{"formula": "GeSi₂C₂Sn (100) surface", "sg": "I4̄m2", "case": "slab thickness = 6.9 Å", "xc": "WC", "work function [eV]": 4.6}
{"formula": "In₃GaSe₃S", "sg": "P3m1", "case": "antimony substitutional on sulfur, biaxially strained by -3% in the ordered crystal's own (0001) plane, 1 out of 4", "xc": "PBE+D3(BJ)", "lattice constant a [Å]": 3.811, "lattice constant c [Å]": 16.73, "mean distance from the doped site to its 3 nearest neighbours [Å]": 2.789, "change in volume per atom [%]": 0.294}
{"formula": "ZrTiO₄ (zirconium titanate)", "sg": "Pc", "case": "(010) facet, slab thickness = 14.9 Å", "xc": "DFT-LDA", "remark": "doubtful: it includes the strain energy of another functional's geometry", "surface energy [J/m²]": 1.5}
{"formula": "Cd₂ZnSTe₂", "sg": "P3m1", "case": "neutral antisite tellurium on the cadmium sublattice (next to 3 S and 1 Te), supercell size: 24 atoms", "xc": "LAK", "calculated widest gap near the Fermi level [eV]": 0.689, "calculated gap between filled and empty levels [eV]": 0.689}